DFT results

| Crystal | Space group | Case | Theory | Remark | θD from elastic constants [K] | experiment |
|---|---|---|---|---|---|---|
| CaSnS2 | No. 65 | - | GGA-PBEsol | - | 334.6 | - |
| HfTaB2 | No. 123 | - | GGA-PBEsol | - | 470.0 | - |
| Cu2CdZrSe4 | No. 121 | - | r2SCAN meta-GGA | - | 184.5 | - |
| VPtSi | No. 216 | - | GGA-PBEsol | - | 309.7 | - |
| B2TaNbO8 | No. 119 | - | DFT-LDA | - | 802.7 | - |
| In3GaN4 | No. 6 | - | GGA-PBEsol | - | 413.3 | - |
| Al2NP | P-4m2 | on the lattice of Ga2NP | GGA-PBE | - | 649.5 | - |
| BaCaZr2O6 | No. 25 | - | GGA-PBE | - | 464.5 | - |
| Be5S4Se | No. 119 | - | GGA-PBEsol | - | 633.6 | - |
| hexagonal cadmium selenide | - | - | r2SCAN meta-GGA | - | 179.6 | Debye temperature = 181 K |
| TiZrC2 | P4/mmm | - | GGA-PBEsol | - | 792.0 | - |
| Zn4Se3Te | P3m1 | - | r2SCAN meta-GGA | - | 262.1 | - |
| CuAu-ordered Ga2AsSb | - | - | r2SCAN meta-GGA | - | 302.9 | - |
| Ge3Si2C | No. 156 | - | GFN1-xTB (tight binding) | - | 315.5 | - |
| Ge3Si7 | No. 8 | - | SevenNet-0 (machine-learned potential) | - | 409.1 | - |
| AuCu3OS | R3m | - | PBE+U+D3 | doubtful: it relaxed to a cell whose proportions differ from the given one's by over 8% | 108.3 | - |
| In2GaSb3 | No. 44 | - | r2SCAN meta-GGA | - | 220.5 | - |
| MgMnF4 | No. 65 | - | GGA-PBE | - | 458.9 | - |
| VTiC2 | P4/mmm | - | GGA-PBEsol | - | 977.4 | - |
| La2ReO5 | No. 85 | - | r²SCAN+D3(BJ) | - | 375.9 | - |
| perovskite-type rubidium niobate | No. 38 | - | GGA-PBEsol | - | 423.3 | - |
| In2Ga2AsSb3 | No. 25 | - | PET-OMat-S (machine-learned potential) | - | 216.0 | - |
| CdZnSSe | No. 25 | - | r2SCAN meta-GGA | - | 245.7 | - |
| WMoN2 | No. 26 | - | GGA-PBEsol | - | 655.0 | - |